r2SCAN gives ZnHg4SSeTe3 (Cm) (remark: without LO-TO splitting) a highest zone-center phonon of 242 cm-1. MACE-MPA-0 (machine-learned potential) gives Lu4PAsBiSb (P2/m) (using the Sc4PAsBiSb cell parameters) (remark: without LO-TO splitting) a highest zone-center phonon of 299 cm-1. PBEsol gives Li3PSe4 (I-42m) (remark: without LO-TO splitting) a highest zone-center phonon of 424 cm-1. LDA gives half-Heusler HfIrBi (remark: without LO-TO splitting) a highest zone-center phonon of 163 cm-1.